NbTaBr5Cl3 (space group P1) | PBE (remark: doubtful: it includes the strain energy of another functional's geometry) | energy of mixing from Nb2Br5Cl3 and Ta2Br5Cl3 in the Cm structure: -3.806 meV/atom